Calculations on a C atom (in C4H8O; bonded to 2 H and 2 C; one of 2 alike) of reacted butanal (turned into C4H9O2 (with OH from the slab, on Ti)) on hydroxylated (001) face of anatase-phase TiO<sub>2</sub> bearing 4.7 terminal OH groups per square nanometer (areal coverage of 0.78 per square nanometer) with r²SCAN+rVV10 (remark: the real surface's full reconstruction is left out; other products may be lower) yield a C–H bond length of 1.09 Å, a d<sub>min</sub>(C–C) of 1.52 Å, a maximum C–C bond length of 1.53 Å and a height above the topmost non-hydrogen atom of the adsorbate-free surface of 2.1 Å.